DFT results

Formula & Space group & Case & Functional & Remark & Lowest zone-center optical phonon frequency (negative if imaginary) [cm-1] \\
\hline
Mo3NbN4 & C2/m & - & PET-MAD-S 1.6 (machine-learned potential) & - & -179.0 \\
Ti2SiGe & P-6m2 & (0001)-plane biaxial strain: -0.8% & PBEsol & - & 177.2 \\
GeSi3 & P-4m2 & under biaxial strain of -4.5% in the (001) plane, other dimensions fixed & PET-OMat-S (machine-learned potential) & - & 106.7 \\
nickel oxide & - & 2D sheet, -1% equibiaxial in-plane strain & PBE & doubtful & 206.3 \\
InSbSeTe2 & - & 2D sheet & PET-MAD-S 1.6+D3(BJ) (machine-learned potential) & - & 12.75 \\
Zn2SSe & R3m & - & Stillinger-Weber (force field) & - & 98.04 \\
2H-indium arsenide & - & - & revPBE & - & 42.32 \\
zinc-blende ZnS & F-43m & under biaxial strain of -3.6% in the (001) plane, other dimensions fixed & PET-OMat-S (machine-learned potential) & - & 293.5 \\